Compound  Symmetry  System  Functional  Result
Mn$_{3}$Pd$_{4}$Zn  I4/mmm  -  optPBE-vdW  electronic density of states near the Fermi level (within about 0.4 eV) 0.402 states/eV per atom; maximum spin magnetic moment on a single atom 3.877 μ_B
Mg$_{3}$ZrIr$_{4}$  P4/mmm  Pt incorporated on the Ir sublattice, 1 in 16  r2SCAN  electronic density of states near the Fermi level (within about 0.4 eV) 0.328 states/eV per atom